{"compound": "the gas-phase dissociative ionization e⁻ + nPr → C2H4⁺ + CH3 + 2 e⁻", "system": "parent molecule: propyl radical", "method": "CCSD(T)//ωB97X-D3(BJ)", "remark": "not checked against measurements", "thermochemical threshold energy at 0 K [eV]": 11.41}
{"compound": "aqueous cleavage of the Si-O bond of Si(C2H5)(OH)2-OSiH3 (a cluster model of a low-k film or a silane's monolayer) by acid hydrolysis with H3O⁺", "system": "explicit solvation by 3 further H2O, 1 mol dm⁻³ etchant, by an associative mechanism", "method": "ωB97M-V/SMD//B3LYP-D4", "remark": "this method missed its lab check; probably too high, as the hydronium must stay beside the bond", "electronic energy of the reactant complex relative to the separated reactants [kJ/mol]": -39.7, "electronic energy of the first transition state relative to the separated reactants (Si-O forms and 2 H transfers) [kJ/mol]": 21.2, "electronic energy of the intermediate relative to the separated reactants (adduct) [kJ/mol]": 18.6, "electronic energy of the second transition state relative to the separated reactants (Si-O breaks and H transfer) [kJ/mol]": 26.0, "electronic energy of the product complex relative to the separated reactants [kJ/mol]": -17.4}
{"compound": "amorphous Si3N4 with 4.3 NH2 and 4.3 NH per nm²", "system": "reaction N-H* + MoO2Cl2 → N-MoO2Cl* + HCl at a full inhibitor layer of benzotriazole (bound by benzotriazole + NH2* → C6H4N3* + NH3; 3.4 per nm²), 1.16 nm² cell", "method": "HSE06-D3(BJ)//r2SCAN+rVV10", "remark": "not checked against measurements; its edge-sharing tetrahedra may be unusually reactive; one patch of a glass that a learned potential made; other bonds change too; the slab has a lower form", "reaction energy (from the separated reactants to the separated products) [eV]": 0.24}
{"compound": "polar orthorhombic (Pca21) HfO₂ with Sr on 3.12% of the cation sites and compensating vacancies on 1.56% of the O sites", "system": "biaxially strained (+1%) (111) film, single Hf₃₁SrO₆₃ SQS, coherent polarization reversal by exchange of the polar and nonpolar spacer layers", "method": "PBEsol", "remark": "not checked against measurements; another path to the same state is lower", "switching barrier [meV per formula unit]": 78.0}
{"compound": "tetragonal (P42/nmc) ZrO2 with Al on 6.25% of the cation sites, Y on 6.25% of the cation sites and compensating vacancies on 3.12% of the O sites", "system": "stress-free, one quasi-random Zr28Al2Y2O62 cell", "method": "LDA", "remark": "the same calculation in r2SCAN+rVV10 missed its lab check; a more distorted form of the stress-free polar phase is lower", "energy relative to the polar Pca21 phase [meV per formula unit]": -76.2}
{"compound": "elementary step cyclo[CH(SiH)CHCHCHCH]* → cyclo[CH(Si)CHCHCHCH]* + H* over Si-terminated PtSi(011) (lattice parameters b < a < c)", "method": "harmonic transition-state theory on r2SCAN+rVV10//rev-vdW-DF2", "remark": "the same calculation in rev-vdW-DF2 missed its lab check on barriers", "log10 of the forward rate constant in s⁻¹ (200 °C)": 7.9, "log10 of the forward rate constant in s⁻¹ (300 °C)": 8.9, "log10 of the forward rate constant in s⁻¹ (400 °C)": 9.5, "log10 of the backward rate constant in s⁻¹ (300 °C, per site at unit coverages)": 6.1}
{"compound": "amorphous In-Ga-Zn oxide (In:Ga:Zn = 2:1:1)", "system": "O atom (bonded to 3 In; 3.31 Å from the defect) at an O vacancy holding two H (charge +2; as one H on metal and a hydroxyl; the missing O was bonded to 2 In and 2 Zn; nearest metals Zn at 1.9 Å, In at 2.2 Å, In at 2.2 Å, Zn at 2.6 Å and Zn at 3.5 Å)", "method": "LAK on r2SCAN geometries", "remark": "such values missed their lab check; a learned potential made the glass", "quadrupole coupling C_Q of ¹⁷O [MHz]": 3.80}
{"compound": "fluorinated (0001)-oriented alpha-phase Al₂O₃, fluorine areal density 15.3×10¹⁴ cm⁻²", "system": "top Al atom (originally bonded to 3 O and 3 F) carrying 2 CH3 (the surface has 2 F fewer), simulation cell with a 1.37 nm² cross-section parallel to the surface", "method": "r2SCAN+rVV10", "Bader charge of the Al atom [e]": 2.55, "total Bader charge of the ligands [e]": -1.54, "outward displacement of the Al atom [Å]": 0.11, "length of the Al atom's shortest bond to the surface [Å]": 1.81, "number of the Al atom's remaining bonds to the surface": 4}